Computed values

Mg4Ni3 (C2/m, monoclinic), -4.5% equibiaxial strain in (001) by PBEsol => longest center-to-vertex distance in the Ni coordination polyhedron 2.773 Å, out-of-plane strain normal to (001) 6.717 %
CoNi2Cu (C2/m, monoclinic), +2% equibiaxial strain in (001) by PBEsol => longest center-to-vertex distance in the Ni coordination polyhedron 2.517 Å, out-of-plane strain normal to (001) -1.977 %
Pt2IrNiSi4 (Pm, monoclinic), uniaxial strain ∥ [001]: +3% by PBE => longest center-to-vertex distance in the Ni coordination polyhedron 2.967 Å, mean lateral strain ε_lat -0.955 %
PtNiSi2 (Pmc2_1, orthorhombic), uniaxial strain ∥ [010]: -1.2% by PBEsol => longest center-to-vertex distance in the Ni coordination polyhedron 2.759 Å, mean lateral strain ε_lat 0.403 %
MnFePdNi5 (Immm, orthorhombic) by PBEsol => longest center-to-vertex distance in the Ni coordination polyhedron 2.530 Å
Mn2CoNi (Pmmm), +2.25% biaxial strain in the (100) plane by PBE => longest center-to-vertex distance in the Ni coordination polyhedron 2.579 Å, out-of-plane strain normal to (100) -0.667 %
Ni3In2Bi2 (C2/m), +2.4% biaxial strain in the (010) plane by PBEsol => longest center-to-vertex distance in the Ni coordination polyhedron 2.960 Å, out-of-plane strain normal to (010) -2.410 %
CoPt4Ni3Si8 (Pm, monoclinic), +2.4% strain along [001], no Poisson relaxation by PBE (remark: doubtful: the result may have an error that comes from the set-up or the analysis) => longest center-to-vertex distance in the Ni coordination polyhedron 2.840 Å
Fe2PtPdNi8 (P2/m), +1% biaxial strain in the (001) plane by PBE => longest center-to-vertex distance in the Ni coordination polyhedron 2.708 Å, out-of-plane strain normal to (001) -0.793 %
PdNiGe2 (Pmn21) by PBEsol => longest center-to-vertex distance in the Ni coordination polyhedron 2.908 Å
TiPt2NiSi4 (Pm), -1% biaxial strain in the (010) plane by PBEsol => longest center-to-vertex distance in the Ni coordination polyhedron 2.474 Å, out-of-plane strain normal to (010) 1.391 %
MnP-type NiSi (Pnma, orthorhombic), +1.2% equibiaxial strain in (001) by PBEsol => longest center-to-vertex distance in the Ni coordination polyhedron 2.663 Å, out-of-plane strain normal to (001) -1.247 %
CoNiGeSi (Pmm2, orthorhombic), +1.2% equibiaxial strain in (010) by PBEsol => longest center-to-vertex distance in the Ni coordination polyhedron 2.412 Å, out-of-plane strain normal to (010) -1.667 %
PdNi3Ge4 (Pm, monoclinic), under 6 GPa pressure by PBE => longest center-to-vertex distance in the Ni coordination polyhedron 2.852 Å, volume change -4.074 %
Ti2PtNiSi4 (Pm, monoclinic), +1% equibiaxial strain in (001) by LDA => longest center-to-vertex distance in the Ni coordination polyhedron 2.371 Å, out-of-plane strain normal to (001) -0.976 %
CoNiCuSn (P21/m), -1.5% uniaxial strain along [001] by PBE => longest center-to-vertex distance in the Ni coordination polyhedron 2.972 Å, mean lateral strain ε_lat 0.524 %
FeCoNi2 (Pmm2, orthorhombic), -1.2% equibiaxial strain in (100) by PBEsol => longest center-to-vertex distance in the Ni coordination polyhedron 2.481 Å, out-of-plane strain normal to (100) 1.430 %
NiCu3 (Cmmm, orthorhombic), under 3 GPa pressure by r2SCAN => longest center-to-vertex distance in the Ni coordination polyhedron 2.867 Å, volume change -1.620 %
ordered NiGe0.5Si0.5 (P2_1/m, monoclinic), under 8 GPa pressure by PBE => longest center-to-vertex distance in the Ni coordination polyhedron 2.793 Å, volume change -4.718 %
NiCdGa4Bi4 (C222) by PBEsol => longest center-to-vertex distance in the Ni coordination polyhedron 2.758 Å
FeNiB2 (Pmc2_1, orthorhombic), +2.25% equibiaxial strain in (001) by PBEsol => longest center-to-vertex distance in the Ni coordination polyhedron 2.154 Å, out-of-plane strain normal to (001) -2.169 %
Ni3Al4 (C2/m, monoclinic), uniaxial strain ∥ [010]: -2% by PBEsol => longest center-to-vertex distance in the Ni coordination polyhedron 2.480 Å, mean lateral strain ε_lat 0.703 %
PtPd2NiSi4 (Pm), -2% biaxial strain in the (010) plane by PBEsol => longest center-to-vertex distance in the Ni coordination polyhedron 2.809 Å, out-of-plane strain normal to (010) 2.677 %
ScNbNi2 (Pm, monoclinic), uniaxial strain ∥ [001]: -1.5% by PBE => longest center-to-vertex distance in the Ni coordination polyhedron 3.062 Å, mean lateral strain ε_lat 0.670 %